First-principles data

We ran rev-vdW-DF2//r2SCAN+rVV10 on SiH(NMe2)3 adsorbed on α-quartz SiO2(0001) with 9.7 geminal silanols per nm² (coverage 0.70 per nm², intact) (remark: the same calculation in r2SCAN+rVV10 missed its lab check) and found that its adsorption energy E_ads (negative = exothermic) is -0.68 eV.